DFT results

According to r²SCAN+rVV10, a surface Ir atom (bonded to 9 Ir, and to Ge of the adsorbate; 0.1 Å above the adsorbate-free surface's top heavy atom) beside reacted GeCl4 (split into Cl3Ge (on Ir) and Cl (on Ir)) on pristine Ir(111) (areal coverage of 0.98 per square nanometer) (remark: other products may be lower) has a shortest bond length Ir-Ir of 2.70 Å, a longest bond length Ir-Ir of 2.79 Å and a bond length Ir-Ge (to the adsorbate) of 2.34 Å.